Calculated properties

shorted metal-ferroelectric-metal structure of Pca2_1 Hf₀.₅Zr₀.₅O₂(001) with Ti-terminated TiN(111) as top and bottom electrodes, 8 cation planes thick, ordered alloy, rock-salt TiN strained to fit the film, single domain, polarization counted from cubic fluorite, with Si in place of all the outermost cations at its top interface, polarized toward the top interface
functional: TASK on r2SCAN+rVV10 geometries
remark: the same calculation in HSE06 missed its lab check; an interface reacted
n-type SBH (polarization away from the interface): 1.06 eV
conduction-band offset from the electrode Fermi level (P toward the interface): 0.55 eV
Φp (P pointing away from the interface): 4.26 eV
Schottky barrier for holes ΦBp (P toward the contact): 4.76 eV